Within r²SCAN+rVV10, Al₂Cr₂Te₅ (space group P6₃/mmc) (remark: the magnetic order is undecided) is found to have a net spin moment of 0.00 μB per atom.
Within r2SCAN, Hf₂ZnSb₃ (space group P-4m2) is found to have a net spin moment of 0.00 μB per atom.